At the DFT-HSE06 level, CaGaN (P4/nmm) (remark: doubtful: it includes the strain energy of another functional's geometry) shows an enthalpy of formation of -0.7 eV/atom.
At the HLE16 level, tetragonal SnGeSi4 (I-4m2) (under biaxial strain of -2.25% in the (001) plane) shows a calculated E_gap of 0.9 eV.
According to DFT-HSE06, LiIn2AsS2 (I-4m2) has a calculated minimum direct band gap of 1.591 eV.
At the DFT-r2SCAN level, tetragonal ZrNbTa2Ge2 (P4mm) shows a (ρλ)_c of 27.83 10⁻¹⁶ Ω m².